Computed values

DFT (PBE) run on Fe, (111) slab, ~8 Å thick, outermost Fe replaced by Mn finished: DOS spin polarization near E_F = -21.63 %, maximum spin magnetic moment on a single atom = 3.901 μB
r2SCAN meta-GGA run on CoPt2Cu [Pmmm], (110) surface, 6.5 Å film (remark: doubtful) finished: DOS spin polarization near E_F = -44.34 %
DFT (PBE) run on C1b MnCoSb, Ag substitutional on Co (AgCo), 1 in every 8 substituted (remark: doubtful: the average over energy may be far from the value at the Fermi level itself, and can even change the other way) finished: DOS spin polarization near E_F = 59.15 %
optB88-vdW run on TiCo [Pm-3m, cubic] (remark: doubtful) finished: DOS spin polarization near E_F = 7.47 %
r2SCAN meta-GGA run on Heusler Co2MnSi [Fm-3m], Hg substituting for Si, 1 in 8 (remark: doubtful: the average over energy may be far from the value at the Fermi level itself, and can even change the other way) finished: DOS spin polarization near E_F = 63.59 %
LDA (VWN) run on Ni3Fe, (111) slab, ~10 Å thick, outermost Ni replaced by Pd (remark: doubtful) finished: DOS spin polarization near E_F = -52.74 %
DFT (PBE) run on Fe2Co3Ni3 [Pmmm, orthorhombic], Pt substitutional on Co (PtCo) (next to 2 Co, 4 Fe and 6 Ni), with 16.7% platinum finished: DOS spin polarization near E_F = -44.58 %, total spin magnetic moment of the cell = 22.75 μB, maximum spin magnetic moment on a single atom = 2.752 μB
DFT (PBE) run on ReFe3 [P63/mmc, hexagonal], Cr substitutional on Re (CrRe), 1 in every 6 substituted finished: DOS spin polarization near E_F = -8.33 %, maximum spin magnetic moment on a single atom = 0.513 μB